1. purple plague (AuAl2) in Fm-3m, Ta substituting for Al, 1 in 32: HSE (remark: doubtful) substitution energy 1.8 eV
2. Y8Ti intermetallic, (100) slab, ~10 Å thick ({110} of the parent cubic lattice), outermost Y replaced by Sc: v2-sregTM calculated bandgap energy 0.0 eV
3. Cr8N in P42/mnm, (100) surface, 12.4 Å film: HSE12 workfunction 4.7 eV
4. cesium iron selenide (CsFe2Se3) in Cmcm, (110)-oriented surface, 14.8 Å thick film: r²SCAN (remark: doubtful) workfunction 3.7 eV
5. Pb6 Se5 Te1 in C2/m, neutral lead vacancy (V(Pb)) (site 1 of 2), 36 atoms per supercell, pure elements as reference: GGA-PBEsol (remark: doubtful) defect formation enthalpy ΔHf 1.9 eV
6. C1 Si8 Sn1 in Cm: mBEEF average DOS within approximately ±0.4 eV of the Fermi level 0.105 states/eV per atom
7. lanthanum hafnium germanide (LaHfGe3) in P63/mmc, neutral helium in an interstitial position (He(i)), 30 atoms/cell: r²SCAN maximum atomic displacement in the host lattice 0.169 Å
8. hafnium tantalum nitride (HfTa2N) in P4/nmm, (100)-oriented surface, 4.9 Å thick film: GGA-PBEsol average DOS within approximately ±0.2 eV of the Fermi level 0.692 states/eV per atom
9. ZrTaC2 in P4/nmm, (100) surface, 9.6 Å film: GGA-PBEsol surface energy γ 3.5 J/m²
10. RbCdSbBr5Cl in P1: rSCAN (remark: doubtful) orientationally averaged effective hole mass (harmonic average) 6.587 mₑ
11. europium gold arsenide (EuAuAs) in P63/mmc: PBEsol+U+SOC average DOS within approximately ±0.2 eV of the Fermi level 0.092 states/eV per atom, max. atomic spin moment ms 6.695 μ_B, largest orbital moment magnitude on any atom 0.030 μ_B
12. titanium zirconium molybdenum selenide (Ti2ZrMoSe8), free-standing 2D crystal: r²SCAN average DOS within approximately ±0.4 eV of the Fermi level 0.271 states/eV per atom, spin polarisation near the Fermi level 53.34 %, max. atomic spin moment ms 1.639 μ_B